DFT results

1. tantalum diboride [P6/mmm], Cl diffusing interstitially: RPBE on rescaled r2SCAN geometries (remark: not checked against measurements; the real crystal is probably full of vacancies, unlike this ideal one; the small cell strains the interstitial, raising its energy; the small cell strains the saddle, raising its energy) diffusion barrier in the (001) plane without zero-point correction 0.84 eV, diffusion barrier in the (001) plane with r2SCAN zero-point correction 0.82 eV
2. titanium diboride [P6/mmm], Cl diffusing interstitially: DFT (r2SCAN) (remark: not checked against measurements; one hop wasn't confirmed by a DFT saddle, so a barrier may be higher) diffusion barrier in the (001) plane without zero-point correction 1.15 eV, ZPE-corrected diffusion barrier in the (001) plane 1.12 eV
3. TiAlN2 [I41/amd], I migration by the interstitial mechanism, at rest I takes a site of N and pushes that atom out: DFT (r2SCAN) (remark: not checked against measurements; the small cell strains the interstitial, raising its energy; the small cell strains the saddle, raising its energy; a lower path may have been missed; reaching this path from the most stable site may cost more; by separate channels that join only at a higher energy) diffusion barrier in the (001) plane without zero-point correction 4.01 eV, ZPE-corrected diffusion barrier in the (001) plane 4.00 eV
4. NbAl3 [I4/mmm], Cl migration by the interstitial mechanism: PBEsol on rescaled r2SCAN geometries (remark: not checked against measurements) diffusion barrier in the (001) plane without zero-point correction 0.70 eV, diffusion barrier in the (001) plane with r2SCAN zero-point correction 0.69 eV